At the r2SCAN+rVV10 level, VNi2Se6 (C2/m) (on the lattice of VNi2Te6) shows an electronic density of states near the Fermi level (within about 0.2 eV) of 0.448 states/eV per atom, a spin polarisation near the Fermi level of 39.43 % and a highest spin magnetic moment among all atomic sites of 1.747 μ_B. At the BEEF-vdW level, RhPtCuAl3 (Pmm2) shows a formation energy per atom of -0.25 eV per atom. At the CHGNet 0.3.0 (machine-learned potential) level, ZnCdGe2P2As2 (C2) (+1.5% shear strain between [010] and [100]) shows a strain energy Es of 0.107 meV per atom and a shear stress component of 0.103 GPa. At the r²SCAN level, MnFe2Al4 (R-3m) shows an average volume per atom of 14.0 Å^3/atom. At the HSE level, Au2InSn (R-3m) shows an electronic density of states near the Fermi level (within about 0.2 eV) of 0.340 states/eV per atom and a mean magnitude of the group velocity on the Fermi surface of 14.01 10⁵ m/s. At the PBEsol+SOC level, LaNiO6Br (P312) (on the lattice of LaNiO6I) shows a magnetization M of 0.22 Bohr magnetons per atom. At the GGA-PBEsol level, Ta5In3 (Cmmm) shows an incompressibility of 166 GPa. At the HSE level, La2Ga2In2O (I4/mmm) shows an average volume per atom of 24.6 Å^3/atom. At the GGA-PBEsol level, Ti4IrNi3 (R-3m) (+1.6% biaxial strain in the (0001) plane) shows an average volume per atom of 13.7 Å^3/atom. At the r2SCAN+SOC level, AsSb2Se4 (R-3m) (on the lattice of AsSb2Te4) shows a calculated electronic band gap of 0.00 eV. At the HSE level, La2OsIrSi4 (Amm2) shows an electronic density of states near the Fermi level (within about 0.2 eV) of 0.291 states/eV per atom. At the GGA-PBEsol level, Ta6Ni7 (R-3m) shows an average volume per atom of 13.4 Å^3/atom. At the r²SCAN level, Cd3Hg2ZnTe6 (Cm) (+1.5% biaxial strain in the (001) plane) shows a longest Zn–neighbour distance in the first coordination sphere of 2.738 angstrom and a relative change in the (001) interplanar spacing of -1.225 %. At the HSE level, LiAgAl2Sn2Se8 (Imm2) shows a calculated electronic band gap of 0.81 eV. According to r2SCAN+D3(BJ), C3H3BrN2O3 (P2_1/m) has a calculated direct gap Eg,dir of 3.321 eV. At the HSE level, Ta6C (P-31m) shows a calculated electronic band gap of 0.00 eV.